DFT results

ordered Ba₀.₅Sr₀.₅CoRh₂In₄ [P2/m]
functional: r2SCAN
mass per unit volume: 8.046 g cm⁻³
average nearest-neighbour interatomic distance: 2.800 Å
unit-cell edge length a: 7.734 Å
b-axis length: 4.464 Å
cell parameter along the c axis: 10.32 Å
lattice angle β of the conventional cell: 104.4 deg

InSb [P63/mmc], at 1 GPa
functional: r2SCAN
mass per unit volume: 7.001 g cm⁻³
average nearest-neighbour interatomic distance: 3.040 Å
shortest interatomic distance involving In: 3.040 Å
measured: InSb (cubic, F-43m) at ambient pressure: density 5.775 g/cm³ (300 K)

A15 V₃Au [Pm3̄n], -0.5% [001] uniaxial strain
functional: r2SCAN
mass per unit volume: 10.24 g cm⁻³
average nearest-neighbour interatomic distance: 2.486 Å
shortest center-to-vertex distance in the Au coordination polyhedron: 2.700 Å
maximum distance from Au to its first-shell neighbors: 2.709 Å
average lateral strain: 0.117 %

ScGa₂N₃ [Amm2]
functional: HSE06
mass per unit volume: 5.311 g cm⁻³
average nearest-neighbour interatomic distance: 1.981 Å
unit-cell edge length a: 4.532 Å
b-axis length: 3.442 Å
cell parameter along the c axis: 18.15 Å
average distance from the Ga site to its 5 nearest neighbors: 2.096 Å

MgAl2Se4 [Aem2]
functional: HSE06
mass per unit volume: 3.665 g cm⁻³
average nearest-neighbour interatomic distance: 2.395 Å
unit-cell edge length a: 8.174 Å
b-axis length: 8.011 Å
cell parameter along the c axis: 10.91 Å

Zr₄IrRh₃As₄ [P4̄3m]
functional: r2SCAN
mass per unit volume: 8.578 g cm⁻³
average nearest-neighbour interatomic distance: 2.633 Å
unit-cell edge length a: 6.088 Å
average distance from the Zr site to its 4 nearest neighbors: 2.636 Å

Cu₃Ag₃Sn₂Bi₂ [Pm]
functional: r2SCAN
mass per unit volume: 9.630 g cm⁻³
average nearest-neighbour interatomic distance: 2.722 Å
unit-cell edge length a: 5.462 Å
b-axis length: 4.324 Å
cell parameter along the c axis: 8.651 Å
lattice angle β of the conventional cell: 99.22 deg

Mn2NiMg3 [P4/mmm]
functional: PBEsol
mass per unit volume: 4.361 g cm⁻³
average nearest-neighbour interatomic distance: 2.699 Å
unit-cell edge length a: 2.935 Å
cell parameter along the c axis: 10.67 Å
average distance from the Mg site to its 12 nearest neighbors: 2.802 Å

Mg2Y3Ga [P-3m1]
functional: r2SCAN
mass per unit volume: 4.167 g cm⁻³
average nearest-neighbour interatomic distance: 3.175 Å
unit-cell edge length a: 5.244 Å
cell parameter along the c axis: 6.444 Å
average distance from the Ga site to its 8 nearest neighbors: 3.193 Å

alpha-mercurous molybdate
functional: r2SCAN
mass per unit volume: 8.063 g cm⁻³
average nearest-neighbour interatomic distance: 1.912 Å
unit-cell edge length a: 8.792 Å
b-axis length: 11.77 Å
cell parameter along the c axis: 4.927 Å
lattice angle β of the conventional cell: 115.0 deg

Sc4SiPS2 [Fmmm]
functional: PBEsol
mass per unit volume: 3.494 g cm⁻³
average nearest-neighbour interatomic distance: 2.607 Å

LaSc4Ga5 [P4/mmm]
functional: r2SCAN
mass per unit volume: 5.499 g cm⁻³
average nearest-neighbour interatomic distance: 2.937 Å
unit-cell edge length a: 3.439 Å
cell parameter along the c axis: 17.04 Å
average distance from the La site to its 12 nearest neighbors: 3.301 Å

Mn₂Al₂Si [P3̄m1]
functional: r2SCAN
mass per unit volume: 4.407 g cm⁻³
average nearest-neighbour interatomic distance: 2.453 Å
unit-cell edge length a: 4.041 Å
cell parameter along the c axis: 5.112 Å
average distance from the Mn site to its 11 nearest neighbors: 2.569 Å

In₃Al₃As₂Sb₄ [P3m1]
functional: r2SCAN
mass per unit volume: 4.888 g cm⁻³
average nearest-neighbour interatomic distance: 2.637 Å
unit-cell edge length a: 4.385 Å
cell parameter along the c axis: 21.68 Å
average distance from the In site to its 4 nearest neighbors: 2.723 Å

In₅AlSb₆ [C222]
functional: r2SCAN
mass per unit volume: 5.394 g cm⁻³
average nearest-neighbour interatomic distance: 2.775 Å
unit-cell edge length a: 6.490 Å
b-axis length: 19.46 Å
cell parameter along the c axis: 6.491 Å
average distance from the Al site to its 4 nearest neighbors: 2.697 Å

Al₇N₃P₃As [Imm2]
functional: r2SCAN
mass per unit volume: 3.021 g cm⁻³
average nearest-neighbour interatomic distance: 2.132 Å
unit-cell edge length a: 3.589 Å
b-axis length: 3.590 Å
cell parameter along the c axis: 34.02 Å
average distance from the Al site to its first coordination shell: 2.168 Å